Simulation summary

compound  case  theory  remark  result
Si(100)-2×1 covered by NH2 and H (one each per dimer), same-side NH2 arrangement along the dimer row  reaction N-H* + HfCl4 → N-HfCl3* + HCl (first ligand exchange), cell cross-section 1.18 nm² parallel to the surface  transition-state theory on ωB97M-V//r2SCAN+rVV10  r2SCAN+rVV10 missed its lab check on barriers; a higher saddle may lie on the way; the products lie above the transition state  log10 of the rate constant of crossing the barrier in s⁻¹ (from the adsorbed state, 100 °C) -4.8; log10 of the rate constant of crossing the barrier in s⁻¹ (from the adsorbed state, 200 °C) -1.1; log10 of the rate constant of crossing the barrier in s⁻¹ (from the adsorbed state, 300 °C) 1.4; log10 of the rate constant of crossing the barrier in s⁻¹ (from the adsorbed state, 400 °C) 3.1
hydroxylated α-cristobalite SiO2(101) with 4.9 single silanols per nm²  reaction O-H* + SiCl4 → O-SiCl3* + HCl (first ligand exchange), cell cross-section 1.63 nm² parallel to the surface  transition-state theory on ωB97M-V//r2SCAN+rVV10 with a CCSD(T) cluster correction  r2SCAN+rVV10 missed its lab check on barriers  log10 of the rate constant of crossing the barrier in s⁻¹ (from the adsorbed state, 300 °C) 2.8; log10 of the rate constant of crossing the barrier in s⁻¹ (from the adsorbed state, 400 °C) 4.1